Simulation summary

Calculations on LaAlGe (I41md) (+3.6% biaxial strain in the (001) plane) with r²SCAN (remark: doubtful) yield a Drude plasma frequency for light polarized in the basal plane of 2.426 eV and an ω_p ∥ c of 1.670 eV.
With GGA-PBEsol, we obtain for Zr2Mo2CN (I-4m2) (remark: doubtful) a Drude plasma frequency for light polarized in the basal plane of 3.337 eV.
Calculations on rock-salt YAs (-4.5% equibiaxial strain in (001)) with GGA-PBE (remark: doubtful) yield a Drude plasma frequency for light polarized in the basal plane of 2.929 eV.
Calculations on CaAl2Ga2 (#164) (keeping the CaAl2Si2 lattice) with r²SCAN (remark: doubtful) yield a Drude plasma frequency for light polarized in the basal plane of 5.509 eV.
Calculations on TiVCN (P3m1) with GGA-PBEsol yield a Drude plasma frequency for light polarized in the basal plane of 4.168 eV, an ω_p ∥ c of 2.204 eV, a bulk resistivity × MFP, directional mean of 10.16 10⁻¹⁶ Ω m², a resistivity–mean free path product in the basal plane of 7.756 10⁻¹⁶ Ω m², a product of resistivity and electron mean free path along the c direction of 26.80 10⁻¹⁶ Ω m² and a ν_VRH of 0.274.
With GGA-PBEsol, we obtain for 3R-CaSi2 (#166) (at 4 GPa) (remark: doubtful) a Drude plasma frequency for light polarized in the basal plane of 2.225 eV.
With GGA-PBEsol, we obtain for rhombohedral Sb (+1% equibiaxial strain in (0001)) a Drude plasma frequency for light polarized in the basal plane of 3.029 eV, an ω_p ∥ c of 2.015 eV, an energy difference ΔE with respect to the unstrained lattice of 1.885 meV atom⁻¹ and a mean biaxial stress (tension positive) of 0.987 GPa.
With GGA-PBEsol, we obtain for PtTe (#194) (keeping the ZrTe lattice) a Drude plasma frequency for light polarized in the basal plane of 5.604 eV, a bulk resistivity × MFP, directional mean of 9.787 10⁻¹⁶ Ω m², a resistivity–mean free path product in the basal plane of 11.59 10⁻¹⁶ Ω m² and a product of resistivity and electron mean free path along the c direction of 7.463 10⁻¹⁶ Ω m².
Calculations on MoTi2N3 (I4/mmm) (on the lattice of ZrTi2N3) with r²SCAN (remark: doubtful) yield a Drude plasma frequency for light polarized in the basal plane of 7.093 eV.
With GGA-PBE, we obtain for hexagonal TiB2 (+1% equibiaxial strain in (0001)) (remark: doubtful) a Drude plasma frequency for light polarized in the basal plane of 3.470 eV.
Calculations on Ti2ZrC3 (I4/mmm) (on the lattice of Ti2VC3) with GGA-PBEsol (remark: doubtful) yield a Drude plasma frequency for light polarized in the basal plane of 3.256 eV.
Calculations on Zr2TiC3 (#164) with r²SCAN (remark: doubtful) yield a Drude plasma frequency for light polarized in the basal plane of 3.412 eV.